Calculated properties

We ran r²SCAN on trigonal NaLiSiF6 [P321] and found that its computed least direct gap is 8.88 eV.
We ran r²SCAN on monoclinic Na3Mn2SbO6 [C2/m] and found that its energy of formation is -1.88 eV per atom.